First-principles data

mBJ run on CsCdN3O6 [R3] finished: calculated largest spacing between adjacent energy levels near the Fermi level = 4.263 eV, calculated electronic gap between occupied and empty levels = 4.263 eV
HISS run on KGaCr2O8 [C2/m] finished: calculated largest spacing between adjacent energy levels near the Fermi level = 4.357 eV, calculated electronic gap between occupied and empty levels = 4.357 eV
mTASK run on AlB4N4As [I-4m2], neutral aluminum-on-arsenic antisite (Al_As), cell size N_atoms = 50 finished: calculated largest spacing between adjacent energy levels near the Fermi level = 1.734 eV, calculated electronic gap between occupied and empty levels = 0.000 eV
RS-DDH run on SiN2 [Pa-3], As substituting for N, 1 in 16 finished: calculated largest spacing between adjacent energy levels near the Fermi level = 4.891 eV, calculated electronic gap between occupied and empty levels = 4.891 eV
DFT-LDA run on Bi2S3 [P-1], neutral missing sulfur atom (v_S) (5-fold site), cell size N_atoms = 30 (remark: doubtful) finished: calculated largest spacing between adjacent energy levels near the Fermi level = 0.295 eV; vs experiment: undoped Bi2S3 (phase not stated): band gap 1.3 eV (direct, approximate)
SOGGA run on PbFCl-type GdOCl finished: calculated largest spacing between adjacent energy levels near the Fermi level = 3.087 eV, calculated electronic gap between occupied and empty levels = 3.087 eV
DD-r2SCANH run on HgCN2 [P21/c], arsenic incorporated on the carbon sublattice (As_C), sublattice concentration 1/8 (remark: doubtful) finished: calculated largest spacing between adjacent energy levels near the Fermi level = 1.960 eV
HSE06 hybrid DFT run on Cd2Zn3O5 [R-3m], mercury incorporated on the cadmium sublattice (Hg_Cd), sublattice concentration 1/8 finished: calculated largest spacing between adjacent energy levels near the Fermi level = 1.297 eV, calculated electronic gap between occupied and empty levels = 1.297 eV; vs experiment: Cd0.4Zn0.6O (alloy, wurtzite, P63mc): optical gap 2.95 eV (direct, electrodeposited polycrystalline film, optical transmission)